ordered Sn₀.₁Si₀.₉ (I-4) by GLLB-SC => hole mass (harmonic mean over directions) 0.230 m_e
Al1 Ge1 K1 O4 (P31c) by r2SCAN (remark: doubtful) => hole mass (harmonic mean over directions) 2.221 m_e